Calculated properties

HfO2 (amorphous, 6.7 surface OH per nm²), surface O atom (bonded to H and Hf, and to C of the adsorbate; 0.8 Å above the adsorbate-free surface's top heavy atom) beside intact adsorbed HCHO, coverage 0.84 per nm²; PBEsol ΔSCF on r2SCAN+rVV10 geometries (remark: its lab check passed, but had no case like this; one small patch, and a learned potential made the glass; at best metastable, as a reacted form is lower; a bond of the surface opens); O 1s binding energy (referenced to the vacuum level of the adsorbate-free surface, calibrated to one measured line): 538.41 eV; binding energy offset of the oxygen 1s photoemission peak from the substrate's own peak: 3.90 eV
α-quartz SiO2(10-10) (vicinal silanol density 7.6 nm⁻²), surface O atom (bonded to H and Si, and to Ga of the adsorbate; donating an H bond to O; level with the adsorbate-free surface's top heavy atom) beside intact adsorbed GaMe3, coverage 0.76 per nm²; HSE06 ΔSCF on r2SCAN+rVV10 geometries (remark: its lab check passed, but had no case like this); O 1s binding energy (referenced to the vacuum level of the adsorbate-free surface, calibrated to one measured line): 538.42 eV; binding energy offset of the oxygen 1s photoemission peak from the substrate's own peak: 0.33 eV